With WC, we obtain for HfNbN<sub>2</sub> [P4/mmm] a near-Fermi-level density of states (DOS, window half-width ≈ 0.2 eV) of 0.435 states/eV per atom and an average Fermi velocity of 8.322 10⁵ m/s.

Calculations on Ga2AlPAs2 [Pm] with DFT (PBEsol) yield a hole eff. mass (directional harmonic avg.) of 0.160 m₀.

With DFT (PBE), we obtain for LiY<sub>3</sub>Pd<sub>2</sub>Ag<sub>2</sub> [R-3m] a mass density of 6.226 g/cm^3, a mean nearest-neighbour distance of 2.838 Å, a cell parameter a of 4.496 Å, a c-axis length of 32.10 Å and an average Ag-site bond length (7 nearest neighbors) of 2.801 Å.

Calculations on Pb<sub>2</sub>Nb<sub>2</sub>O<sub>7</sub> [Fd-3m] (-1.6% (001) biaxial strain) with DFT (PBE) yield an electron effective mass m* of 0.91 m₀.